Simulation summary

| compound | space group | theory | atomic volume [Å3/atom] |
|---|---|---|---|
| Fe4MnTi | F-43m, no. 216 | DFT-r2SCAN | 12.9 |